At the r²SCAN on HSE06 geometries level, an oxygen divacancy in hexagonal GeO2 (charge +1, spin 1/2, about C1 symmetry, nucleus: Ge with 2 O at 1.78 Å and 1 Ge at 2.56 Å, with the most spin) (remark: this charge is never the stable one) shows a C_Q(⁷³Ge) of 31.1 MHz and a local spin population from Voronoi analysis of 0.483 electrons.
At the PBEsol on HSE06 geometries level, Ge on N's site in wurtzite GaN (space group P63mc) (charge 0, spin 1/2, about C1 symmetry, nucleus: Ge with 4 Ga at 2.24 to 2.33 Å, part of the defect and with the most spin) shows a C_Q(⁷³Ge) of -109 MHz and a local spin population from Voronoi analysis of 0.351 electrons.
According to DD-PBE0 on HSE06 geometries, the complex formed by a Ge-for-Si substitution and a H interstitial in low quartz (SiO2) (charge 0, spin 1/2, about C1 symmetry, nucleus: Ge with 3 O at 1.74 to 1.80 Å, part of the defect and with the most spin) (remark: this charge is never the stable one) has a C_Q(⁷³Ge) of -17.1 MHz and a local spin population from Voronoi analysis of 0.557 electrons.
According to r²SCAN on HSE06 geometries, Ge on Si's site next to a vacancy of N in β-Si3N4 (space group P63/m) (charge 0, spin 1/2, on the N site with 3 Si at a mean 1.73 Å, about Cs symmetry, nucleus: Ge with 3 N at 1.90 to 1.95 Å, part of the defect, 2.71 Å from the atom with the most spin) has a C_Q(⁷³Ge) of 30.5 MHz and a local spin population from Voronoi analysis of 0.083 electrons.